First-principles data

Formula  Space group  Case  Method  Ionization energy [eV]
ScInTe3  Cmc21  (010) surface, ending in Te over Te and In, from the bulk band edges  hybrid DFT (HSE06)  5.5
Tl2Nb6VCl18  No. 148  (01-12) slab, outermost layer Tl, subsurface Cl, from the bulk band edges  hybrid DFT (HSE06)  4.7